Calculated properties

Task: estimate the r²SCAN and r²SCAN+rVV10 result for CsTbZnSe3 (Cmcm).
Answer: low-frequency dielectric constant 10.6

Q: What does r²SCAN+U and HSE06 give for Cr4OF11 (P2)?
A: The low-frequency dielectric constant is 6.2.

Q: What does r²SCAN give for Sr2MgUO6 (P21/c)?
A: The low-frequency dielectric constant is 14.1.

Q: What does r²SCAN give for La3BiO7 (Cmcm)?
A: The low-frequency dielectric constant is 21.9.

Task: estimate the r²SCAN+U result for BiCoSeO6 (P-31c).
Answer: low-frequency dielectric constant 26.2

Q: What does r²SCAN and HSE06 give for Cu2MnGeS4 (I-42m)?
A: The low-frequency dielectric constant is 8.7.

Q: What does r²SCAN give for Ba3MgTaNbO9 (P3m1)?
A: The low-frequency dielectric constant is 32.0.

Q: What does r²SCAN give for Ba2Cu2O3 (C2/m)?
A: The low-frequency dielectric constant is 10.0.

Q: What does r²SCAN give for SiO2 (silica) (C2221)?
A: The low-frequency dielectric constant is 3.9.
Experimentally, SiO2 (amorphous) has a static permittivity of 3.9 (298 K).

Task: estimate the r²SCAN result for K2LiAlP2 (Ibam).
Answer: low-frequency dielectric constant 9.7

Task: estimate the r²SCAN result for BaZnGaF7 (P21/c).
Answer: low-frequency dielectric constant 9.1

Task: estimate the r²SCAN result for NaCaAsO4 (Pnma).
Answer: low-frequency dielectric constant 6.2

Task: estimate the r²SCAN and HSE06 result for LaCuMnSe3 (P21/m).
Answer: low-frequency dielectric constant 20.0

Q: What does r²SCAN and HSE06 give for SrCuF4 (Cmc21)?
A: The low-frequency dielectric constant is 8.2.

Q: What does r²SCAN+U and PBEsol+U give for CoSn2O5 (Cmcm)?
A: The low-frequency dielectric constant is 10.2.

Q: What does r²SCAN give for AgCu2TaS4 (P-42m)?
A: The low-frequency dielectric constant is 5.7.

Task: estimate the r²SCAN result for K2Sn2O3 (I213).
Answer: low-frequency dielectric constant 8.8

Task: estimate the r²SCAN and HSE06 result for CuInF6 (R-3).
Answer: low-frequency dielectric constant 6.2

Q: What does r²SCAN and r²SCAN+rVV10 give for AgAl5Se8 (P-42m)?
A: The low-frequency dielectric constant is 8.1.

Task: estimate the r²SCAN+U and HSE06 result for PbFe3(P2O7)2 (P21/c).
Answer: low-frequency dielectric constant 12.2

Task: estimate the r²SCAN result for calcite CaCO3 (R-3c).
Answer: low-frequency dielectric constant 8.4
Measurements on it find a static permittivity of 8.2 (293 K, average value).

Q: What does r²SCAN+U+rVV10 and HSE06 give for Mn2PdO6 (C2/m)?
A: The low-frequency dielectric constant is 13.4.

Task: estimate the r²SCAN+U and HSE06 result for La2MnVO6 (P21/c).
Answer: low-frequency dielectric constant 32.9

Q: What does r²SCAN give for MgAgP (F-43m)?
A: The low-frequency dielectric constant is 20.3.